We ran HSEsol on a 2D sheet of HfSnS₄ and found that its theoretical smallest direct gap is 1.830 eV.
Experiment gives Al0.5In0.5N (alloy, wurtzite, P63mc) an optical gap of 2.56 eV (film, sputtered on sapphire, degenerate n-type 10^20-10^21 cm-3, Burstein-Moss shifted). We ran DFT-PBEsol on InAlN₂ in P3m1 (+0.5% uniaxial strain along [0001]) and found that its theoretical smallest direct gap is 0.892 eV.
When GaAlP2 in P-4m2 (+1% biaxial strain in the (001) plane) is calculated with GFN1-xTB (tight binding) (remark: without LO-TO splitting), the highest zone-center phonon is 388 cm⁻¹.
When orthorhombic WP₂ (-0.5% biaxial strain in the (100) plane) is calculated with CHGNet 0.3.0 (machine-learned potential), the energy relative to the unstrained cell is 0.347 meV/atom and the mean in-plane stress, positive in tension is -0.740 GPa.
When Mg₂Zn₃S₅ in R3m (+3% biaxial strain in the (0001) plane) is calculated with DFT-PBEsol, the theoretical band gap is 2.0 eV.
We ran PET-OMAD-S (machine-learned potential) on Al₂Ru in P3̄m1 and found that its volume is 15 Å³ per atom.
When Ni₆GaBi in Pmm2 (+4.5% biaxial strain in the (010) plane, other dimensions held) is calculated with DFT-PBE (remark: doubtful), the density of states within about 0.2 eV of the Fermi level is 0.991 states/eV per atom.
When GaInAl₂N₄ in P4/mmm (at 8 GPa) is calculated with DFT-PBEsol, the theoretical smallest direct gap is 2.584 eV.